DFT results

Fe2P2O7, (010) film, about 12 Å thick, with Co for the outermost Fe / HISS (remark: doubtful: this k-mesh is coarse for a metal) / electron affinity (EA) 2.7 eV
Mg2Cd2STe3 in Cm, (010) facet, film thickness 8.9 Å / DFT-HSE06 / electron affinity (EA) 3.4 eV
FeNb2O6 (iron(II) niobate) in C2/m, (010) facet, film thickness 7.5 Å / DFT-HSE06 / electron affinity (EA) 2.7 eV
Ca4N2ClI in R-3m, (11-20) facet, film thickness 7.4 Å / DFT-r2SCAN / electron affinity (EA) 1.6 eV
LaNiO6I in P312, (11-20) facet, film thickness 5.2 Å / HSE12s / electron affinity (EA) 4.3 eV
Rb2TlBr3 in Immm, (100) facet, film thickness 9.5 Å / TM / electron affinity (EA) 1.5 eV
ZnSe (zinc(II) selenide) in Pmmn, (100) facet, film thickness 4.0 Å / DFT-r2SCAN / electron affinity (EA) 3.3 eV [lab value: ZnSe (F-43m): electron affinity = 4.09 eV (300 K)]
ScSb5Se3Te6 in Cm, atomically thin sheet, 2-layer stack / DFT-r2SCAN (remark: doubtful) / electron affinity (EA) 4.5 eV
ScAgP2Se6, atomically thin sheet / DFT-r2SCAN / electron affinity (EA) 4.0 eV
LuScS2Br2, Se substituting for Br (next to 2 Lu) in a sheet, 1 in 12 / DFT-PBEsol / electron affinity (EA) 6.3 eV
FrPbSb in C2/m, (110) facet, film thickness 8.6 Å / SG4 / electron affinity (EA) 2.9 eV
Mo2RuTe4 in P-1, (010) surface, 13.9 Å film / SCAN+rVV10 / electron affinity (EA) 4.4 eV
CaMgF4, film, in (001) orientation,, film thickness ~8 Å, plane indexed on the ordered lattice, Br replacing the outermost F atoms / DFT-PBEsol / electron affinity (EA) 2.5 eV
RaSr2S3 in P-3m1, (11-20) surface, 8.7 Å film / DFT-r2SCAN / electron affinity (EA) 1.5 eV
SnPt2Se6, sheet / HSE12s / electron affinity (EA) 4.2 eV
GaAlAsSb in Pmc21, (010) facet, film thickness 14.4 Å / DFT-HSE06 / electron affinity (EA) 4.1 eV